[HSE06 hybrid DFT] Ga4Te9Tl2 (P4/m): computed direct band gap = 1.56 eV
[TASK] AlBr6Sc (R3): computed smallest vertical gap minus fundamental gap at the TASK level = 0.06 eV
[Boltzmann equation in the hybrid HSE06] GeN2Zn (Pmc21), temperature: 300: mean phonon thermal conductivity at 300 K from Boltzmann transport with the HSE06 hybrid functional = 75.36 W/m-K, lattice contribution to the thermal conductivity at 300 K, minimized over direction (Boltzmann equation, HSE06 hybrid functional) = 62.08 W/m-K, ratio of κ_L along the most conductive direction to that along the least conductive at 300 K (Boltzmann transport, HSE06) = 1.42, average phonon linewidth-to-frequency ratio at 300 K from the Boltzmann transport equation with HSE06 = 0.59 %, wave-like tunneling fraction of κ_L at 300 K from the Boltzmann transport equation with HSE06 = 0.18 %
[r²SCAN, from the Fermi surface] Heusler GaLiPd2: mean plasma frequency = 6.98 eV
[r2SCAN meta-GGA] MgTiN2 (I41/amd): volumetric mass density = 4.30 g/cm³, decomposition energy (negative if stable) = 37 meV atom⁻¹, cohesion energy = 5.52 eV atom⁻¹
[r2SCAN meta-GGA] IrRu3Sb9Te3(13-41) surface (R3) (remark: may be polar): γ_surf = 1.0 J m⁻²
[r²SCAN+U] Ni15Ti4O24 (P-3m1): mean free path at which the normalized cumulative κ_ph reaches 0.5 at 300 K in r²SCAN+U BTE calculations = 137.0 nm, relative weight of four-phonon processes in the scattering of heat-conducting phonons at 300 K (r2SCAN+U Boltzmann transport) = 3.1 %, κ_L/CLTE ratio at T = 300 K calculated with r2SCAN+U = 2.16 MW/m
[r²SCAN+rVV10] MgS4Sc2(100) surface (Fd-3m) (remark: may be polar): γ_surf = 1.0 J m⁻²
[HSE06 hybrid DFT] delafossite AgO2Sc: ΔH_f = -2.4 eV atom⁻¹
[anisotropic Eliashberg theory in r²SCAN] C2Mo5 (C2/c): superconducting transition temperature from anisotropic Eliashberg theory with the r2SCAN functional = 10.3 K
[r2SCAN meta-GGA] Sc3Mg10N2 (R-3m): ΔH_f = -0.6 eV atom⁻¹
[derived from displacements and Berry phases for the dielectric response (r²SCAN+U)] KFeO2 (Pna21): average frequency of the IR-active modes = 184 cm⁻¹
[HSE06 hybrid DFT] chalcopyrite As2MgSn (I-42d): computed band gap E_g = 1.2 eV
[r2SCAN meta-GGA] Ni2O15V8(10-2) surface (C2/c): workfunction = 4.1 eV
[HSE06 hybrid DFT] Ge2Li2MgO24Sc4Si6 (P-1), temperature: 300: κ_L along the highest-κ_L direction (BTE, HSE06, 300 K) = 7.47 W/m-K, isotropic average of κ_l at 300 K in the absence of isotopic disorder (HSE06 Boltzmann transport calculation) = 4.69 W/m-K, proportion of heat-carrying phonon scattering due to 4-phonon interactions at 300 K (Peierls-Boltzmann equation, HSE06 hybrid functional) = 11.0 %, phonon mean free path at 50% cumulative lattice thermal conductivity at 300 K (BTE, HSE06) = 29.0 nm, HSE06 lattice thermal conductivity in the a direction at 300 K from the phonon BTE = 2.96 W/m-K, lattice thermal conductivity along the b axis at 300 K from the Boltzmann transport equation with HSE06 = 3.96 W/m-K
[G₀W₀@r²SCAN (with r²SCAN's spin-orbit coupling added)] MgO4Se (Cmcm): smallest direct bandgap in single-shot GW (G₀W₀) with spin–orbit effects = 7.16 eV, computed G0W0+SOC direct–fundamental gap difference = 0.10 eV
[r²SCAN+rVV10] gamma-In2Se3: ΔH_f = -0.7 eV atom⁻¹; vs measured: In2Se3 (phase not stated): formation enthalpy -82 kcal/mol (298 K)
[Boltzmann equation in r²SCAN] CdMg30O32Zn (P4/mmm): r2SCAN anisotropy ratio (max/min) of the lattice thermal conductivity κ_L at 300 K = 1.1, lowest directional κ_L at 300 K (r2SCAN) = 20.5 W/m-K, mean relative phonon linewidth at 300 K (r2SCAN) = 1.0 %, lattice thermal conductivity (κ_xx + κ_yy + κ_zz)/3 at 300 K (r2SCAN, BTE) = 21.23 W/m-K
[HSE06 hybrid DFT] ecandrewsite (O3TiZn): computed band gap E_g = 4.8 eV; vs measured: band gap 3.06 eV
[Boltzmann equation in PET-MAD, on a structure that the potential relaxed and DFT didn't] Mg3TeSe2 (Imm2), temperature: 300: average lattice thermal conductivity at 300 K from the Boltzmann transport equation with a machine-learned potential = 12.65 W/m-K, highest principal lattice thermal conductivity at 300 K from the Peierls–Boltzmann equation with a machine-learned force field = 14.37 W/m-K, min. principal κ_L (300 K, BTE, MLIP) = 11.78 W/m-K, κ_ph anisotropy ratio (max/min, 300 K, MLFF + BTE) = 1.22, mean phonon thermal conductivity κ_ph at 300 K for isotopically pure material (Boltzmann transport, machine-learned force field) = 13.49 W/m-K, mean relative phonon linewidth at 300 K (BTE, machine-learning potential) = 0.64 %
[an optimally tuned hybrid with spin-orbit coupling] AgGeSbSe3 (Cc): computed band gap E_g = 1.2 eV
[Boltzmann equation in r²SCAN, with Ga's mass set to 45] GaAl(BO3)2 (R-3), temperature: 300, grain: 20, mass of: Ga, mass: 45.0: mean LTC at 300 K and 20 nm grain size from BTE calculations with the r2SCAN meta-GGA after changing one element's atomic mass = 9.93 W/m-K
[r2SCAN meta-GGA] Au3Hg (Pmma): computed band gap E_g = 0.0 eV
[r2SCAN meta-GGA] B6O7N5H11 (P21), gap: HSE06, wavelength: 589, thickness: 500: computed Kane energy at the minimum direct band gap = 0.00 eV
[r2SCAN meta-GGA] KSbSe6Zr2 (P-31m): G = 13 GPa, modulus of elasticity = 33 GPa
[r2SCAN meta-GGA] SnTiZn2 (P4/mmm): G = 64 GPa, modulus of elasticity = 161 GPa
[DD-r²SCANH with spin-orbit coupling] As3Ga4LiTe2 (I-4m2): DD-r2SCANH minimum direct gap minus fundamental gap = 0.00 eV
[HSE06 hybrid DFT] Ga3HN3Na (Cmc21): total magnetic moment per atom = 0.0 μB/atom
[HSE06 hybrid DFT] Ga2LaO6Y (Pmc21): computed direct band gap = 5.63 eV, volumetric mass density = 6.74 g/cm³, decomposition energy (negative if stable) = 54 meV atom⁻¹
[r2SCAN meta-GGA] Al2As2Sr (P63/mmc): total magnetic moment per atom = 0.0 μB/atom
[HSE06 hybrid DFT] MgP4 (P21/c): κ_L along the highest-κ_L direction (BTE, HSE06, 300 K) = 9.36 W/m-K
[Boltzmann equation in PET-MAD, on a structure that the potential relaxed and DFT didn't] ILaO (P4/nmm), temperature: 300: average lattice thermal conductivity at 300 K from the Boltzmann transport equation with a machine-learned potential = 4.01 W/m-K, highest principal lattice thermal conductivity at 300 K from the Peierls–Boltzmann equation with a machine-learned force field = 5.66 W/m-K, min. principal κ_L (300 K, BTE, MLIP) = 0.71 W/m-K, κ_ph anisotropy ratio (max/min, 300 K, MLFF + BTE) = 7.93, mean phonon thermal conductivity κ_ph at 300 K for isotopically pure material (Boltzmann transport, machine-learned force field) = 4.01 W/m-K, mean relative phonon linewidth at 300 K (BTE, machine-learning potential) = 1.80 %